oxygen vacancy with incorporated sulfur near the interface between amorphous Al$_2$O$_3$ and the amorphous InGa$_3$Zn$_2$O$_8$ beneath it, a-Al$_2$O$_3$ side of interface 1, d = 0.7 Å by DFT (r2SCAN) (remark: one site in one model; a metastable level in HSE06; the passivant doesn't stay bonded at the defect; includes a wider rearrangement of the stack; an unsure charge correction; its depth differs with its charge; the same calculation in HSE06 missed its lab check) → (+5/+4) charge transition level above the VBM of amorphous InGa$_3$Zn$_2$O$_8$ 0.55 eV